First-principles data

Crystal; Space group; Case; Method; Remark; Calculated energy gap [eV]; lab value
CsMgTlTe₂(010) slab; C2/m, #12; 9.4 Å thin film; HSEsol; -; 2.48; -
NdAlH₆(112̄0) slab; R3̄m, #166; 6.3 Å thin film; hybrid DFT (HSE06); -; 3.36; -
Rh₅Pd(101) slab; P4/mmm, #123; 10.4 Å thin film; hybrid DFT (HSE06); -; 0.00; -
Cs₄BaSrCd₂As₄; I4̄2m, #121; -; B3LYP; -; 1.33; -
AgTlS₂; C2/m, #12; -; DFT (r2SCAN); -; 0.00; AgTlS2 (phase not stated): band gap 1.1 eV
Mg₂HfPb; P4/mmm, #123; -; DFT (r2SCAN); -; 0.00; -
Zr₂ZnN; R3̄m, #166; -; r2SCAN+SOC; -; 0.00; -
VMoRu(110) slab; P4/nmm, #129; 8.5 Å thin film; DFT (r2SCAN); -; 0.00; -
Y2IrGe; -; (010) film, about 8 Å thick (on the ordered crystal's own axes); rev-vdW-DF2; -; 0.00; -
RaMnSbF(100) slab; P4/nmm, #129; 4.5 Å thin film; HSE03; not the ground state; 0.00; -
V₃Si₂; P4/mbm, #127; -; DFT (PBEsol); -; 0.00; -
BaMgGa₃; -; slab model of the (100) surface, ≈14-Å-thick layer; hybrid DFT (HSE06); -; 0.00; -
palladium sulfide (PdS); P6₃/mmc, #194; -; MS-PBEl; -; 0.00; PdS (P42/m): band gap 1.6 eV
Al₅InGa₂Sb₄As₄; P1, #1; -; MGGAC; -; 0.76; -
NbVN2; Imm2; -; DFT (PBEsol); -; 0.00; -
HfTiNbN₃(112̄0) slab; P3m1, #156; 9.3 Å thin film; hybrid DFT (HSE06); -; 0.00; -
IrNi₂Sb₆(101̄1) slab; P3̄1m, #162; 11.3 Å thin film; HISS; -; 0.00; -
VPd(100) slab; P4/nmm, #129; 4.6 Å thin film; hybrid DFT (HSE06); -; 0.00; -
Fr₂Na₃Br₅(100) slab; C2/m, #12; 13.2 Å thin film; hybrid DFT (HSE06); -; 4.66; -
TiFeP(101̄0) slab; P6̄2m, #189; 5.1 Å thin film; hybrid DFT (HSE06); -; 0.00; -
CsVS₃(110) slab; P1̄, #2; 9.9 Å thin film; DFT (LDA); -; 0.00; -
SrPtTeO6; P312; -; DFT (r2SCAN); -; 2.72; -
TaNbW2Co6Ni6; Imm2; -; hybrid DFT (HSE06); -; 0.00; -
ZnSn3O4; -; sheet; DFT (PBEsol); -; 0.54; -
Zn₅S₄Te; I4̄, #82; -; DFT (PBEsol); -; 1.78; -
Hf₅AlPb₂(101) slab; I4/mcm, #140; 7.4 Å thin film; HSE03; -; 0.00; -
CdSn₄Se₅; I4/mmm, #139; -; DFT (PBEsol); -; 0.00; -
Zr₂Ni₃Sn₂(112̄0) slab; R3m, #160; 6.5 Å thin film; HISS; -; 0.00; -
Cd₄Sn₄Se₅STe₂; I4mm, #107; -; DFT (PBEsol); -; 0.00; -
PtPd(112̄0) slab; P6̄m2, #187; 9.5 Å thin film; hybrid DFT (HSE06); -; 0.00; -
EuPdGe3; I4mm; -; hybrid DFT (HSE06); -; 0.00; -
Zr₂Nb₂C₃(112̄0) slab; R3̄m, #166; 6.4 Å thin film; hybrid DFT (HSE06); -; 0.00; -